HSE06 gives the oxygen vacancy complexed with titanium incorporated on the hafnium sublattice in Hf1 O2 [Pca21, No. 29] (charge -1, spin 1/2, on the O site with 4 Hf at a mean 2.18 Å, about C1 symmetry, nucleus: Hf with 6 O at 2.05 to 2.22 Å, 3.35 Å from the atom with the most spin, mean of 2 alike) (remark: hardly checked against measurements for such a metal; the electron may be partly the host's own; the isotropic part lacks core polarization) a smallest-magnitude principal value of the ¹⁷⁷Hf hyperfine tensor of -20.2 MHz, a ¹⁷⁷Hf A-tensor eigenvalue of intermediate magnitude of -21.0 MHz and a ¹⁷⁷Hf principal hyperfine coupling constant (largest in magnitude) of -23.3 MHz. r2SCAN gives an O atom (bonded to 2 Ga and 1 Zn; 3.12 Å from the defect) at an O vacancy (charge 0; the missing O was bonded to 2 Ga and 1 Zn; nearest metals Ga at 1.4 Å, Ga at 1.7 Å, Zn at 2.1 Å, Ga at 3.5 Å and Ga at 3.8 Å) in amorphous gallium-zinc oxide (2:1 Ga:Zn) (remark: not checked against measurements; a learned potential made the glass; with the core hole its sign may differ) an initial-state ΔBE(O 1s) vs. the O mean in the defect-free film of 0.17 eV and a change in the atom's initial-state O 1s binding energy on introducing the defect of -0.11 eV. r2SCAN gives an extra B atom in amorphous Ta36Si14N50 (in one cell, at the most stable site, with nearby atoms Ta 2.15, Ta 2.16, Ta 2.17, Ta 2.17, Ta 2.21, Ta 2.22 Å away, without zero-point energy) (remark: not checked against measurements; the glass itself settled at a site, which makes this unsure; a most stable site has a host atom moved to another place, and a lower one may have been missed; a learned potential made the glass) an Es at the most stable site per atom (α-rhombohedral B reference) of -0.59 eV. r2SCAN+rVV10 predicts that a single He atom on free-standing single-layer 1H-MoSe2 with a monovacancy in the upper Se plane (at the transition state for permeation) has a height above the sheet's mid-plane of -0.90 Å, a distance to the defect center projected onto the sheet plane of 1.78 Å, a Bader charge on He of -0.11 e, a minimum He(guest)–Mo(sheet) distance of 1.85 Å, a pore expansion ⟨Δr∥⟩ (mean in-plane displacement of the nearest atoms, positive away from the guest) of 0.10 Å and a largest atomic shift in the 2D host lattice of 0.33 Å. r2SCAN+rVV10 gives the reaction Si-C + H2S → Si-SH + H-C of one molecule with one Si-C bond in amorphous SiOCN with 11 at.% H (Si40O40N18C10H14 model) (at one 1.86 Å bond picked as typical, with the attacked Si bonded to 2 O, 1 N and 1 C, and the leaving C to 2 H and 2 Si at angles of 109°, 110° and 112° to the bond, at the transition state) (remark: the glass is a bond-switching model) an imaginary vibrational frequency with the remaining glass atoms frozen of 76 cm^-1, a distance between the attacked Si and the leaving C of 2.21 Å, a distance of the molecule's sulfur atom from the attacked silicon atom of 2.64 Å, a distance d(S–H) between the molecule's S and the H being transferred of 2.13 Å and a distance between the leaving C and the transferred H of 1.18 Å. LDA gives α-In2Se3-structured bilayer Al2Te3 with cation coordination 6-4-4-6 and site sequence AcBbA BcCaB from bottom to top (site order: bottom to top, uppercase = anion) (remark: not checked against measurements) a valence band edge referenced to the upper vacuum level of -5.694 eV and an EC − E_vac,top of -5.041 eV. DD-r2SCAN gives germanium incorporated on the aluminum sublattice in zinc-blende AlAs (total magnetic moment 0 μB for q = +1 and 1 μB for q = 0) (remark: such values missed their lab check) a vertical emission energy for radiative capture of an electron by the defect in charge state +1 of 0.19 eV, a vertical photoionization energy for electron emission from charge state 0 of 0.65 eV, a vertical PL energy, valence band hole captured by the defect at q = 0 of 1.70 eV and a vertical photoionisation energy for hole release from charge state +1 of 2.16 eV. HSE06 on r2SCAN geometries predicts that an O atom (bonded to 3 Ga; to 1 In and 2 Ga without the defect; 2.43 Å from the defect) at interstitial H (charge -1; as a hydroxyl; nearest metals Ga at 2.4 Å, Ga at 2.7 Å, In at 2.8 Å, In at 3.0 Å and Ga at 3.1 Å) in amorphous In-Ga-Zn oxide (In:Ga:Zn = 1:4:1) (remark: such values missed their lab check; a learned potential made the glass; metals trap two of the electrons, and in HSE06 such forms are almost never as stable as charge +1) has a NQCC C_Q for ¹⁷O of 2.52 MHz. RPBE on rescaled r2SCAN geometries gives a free-standing (110) slab, 1.3 nm thick, of Al3 Sc1 [Pm-3m, No. 221] (9 atomic layers, Al-terminated on both sides, ordered F adlayer of 4.2 atoms/nm² on the top surface) (remark: not checked against measurements) an adsorption energy per F atom relative to ½ F2 (negative = bound, no ZPE) of -4.24 eV. rev-vdW-DF2 predicts that gaseous Er(C5H4SiMe3)3 (C5H4SiMe3 has SMILES C[Si](C)(C)c1cc[cH-]c1) (from the crystal with space group Pbca, 8 formula units per primitive cell, an ordered model of a disordered crystal) has a permanent dipole moment of 0.28 D and an Er-C bond length (avg.) of 2.666 Å. optB88-vdW//rev-vdW-DF2 gives the dissociation step Rh(CH2CHCH2)(CO)2(ad) → Rh(CO)2(ad) + CH2CHCH2(ad) on Al/Rh-terminated RhAl(110) precovered with 15.8 × 10¹⁴ Rh atoms/cm² (in-plane cell area 1.01 nm²) (remark: the same calculation in rev-vdW-DF2 missed its lab check on clean surfaces' barriers; the saddle is mainly another motion than the bond's breaking; it binds differently on the clean surface) a transition-state destabilization relative to the clean surface, both energies referenced to the gas (positive = less stable) of 0.05 eV. rev-vdW-DF2 predicts that an antiparallel bilayer of CdCl2 on GaSe in AbbA BaC stacking (sites lettered from the bottom, anions in capitals, strained to a common lattice) (remark: not checked against measurements; sensitive to the choice of valence shells) has a vertical distance between the nearest atomic planes of adjacent layers of 3.140 Å. optB88-vdW//rev-vdW-DF2 gives Cp abstraction from adsorbed AlH2Cp, giving adsorbed AlH2 and adsorbed Cp, on Al/Co-terminated CoAl(110) (remark: the same calculation in rev-vdW-DF2 missed its lab check; an adsorbate's ring lies on the surface, and has nearly left its metal; the program warned about an electronic state) a forward barrier Ea,fwd, referenced to the adsorbed reactant of 0.62 eV. harmonic transition-state theory on r2SCAN+rVV10//rev-vdW-DF2 gives the reaction Al(N(CH3)2)2(CH3)* → Al(N(CH3)2)2* + CH3* on Al-terminated D023-ZrAl3(110) (remark: the same calculation in rev-vdW-DF2 missed its lab check on barriers; no saddle was found on the path) a log₁₀ of the forward rate constant kf (s⁻¹) at 200 °C of 8.6, a log₁₀ of the forward rate constant kf (s⁻¹) at 300 °C of 9.6, a log₁₀ of the forward rate constant kf (s⁻¹) at 400 °C of 10.4, a log10 of the site-normalized backward rate constant in s⁻¹ at unit coverages, 300 °C of 11.0 and a reactive sticking coefficient at 300 °C (log10) of 0.0. r2SCAN+rVV10 predicts that the band of the symmetric C-H stretch of CH3 bonded to Al (one mode per cell) at the reacting site after the step AlHMe2 → AlMe2* + H* on pristine Mo(110) slab (in-plane cell area of 1.1 nm²) (remark: the product may have lower forms) has a mean bond length ⟨r⟩ of the stretching bonds of 1.095 Å and a longitudinal interatomic force constant (Cartesian IFC) of the bond of 29.9 eV/Å². optB86b-vdW on r2SCAN geometries gives calcium incorporated on the tantalum sublattice in N1 Ta1 [P-62m, No. 189] (lowest-energy inequivalent site) (remark: not checked against measurements; may not be converged with the cell's size) a solution energy of Ca relative to bulk Ca and bulk Ta of 0.36 eV.